Simulation summary

lithium palladium hydride LiPd3H4 (#55); PBEsol; formation energy per atom: -0.29 eV atom⁻¹
Ca4Bi2O (I4/mmm); r2SCAN; formation energy per atom: -1.74 eV atom⁻¹
Si5P3H3 (P63); r2SCAN; formation energy per atom: -0.07 eV atom⁻¹
tin tantalum oxide SnTa2O6 (#7); r2SCAN; formation energy per atom: -2.63 eV atom⁻¹
ScAlO3 (Pbcn); PBEsol; formation energy per atom: -3.30 eV atom⁻¹
YPdGa6 intermetallic (#123); r2SCAN; formation energy per atom: -0.47 eV atom⁻¹
LiFe3AlSi3N8 (#81); r2SCAN; formation energy per atom: -0.82 eV atom⁻¹
HgCdO2 (R-3m); HSE06; formation energy per atom: -0.69 eV atom⁻¹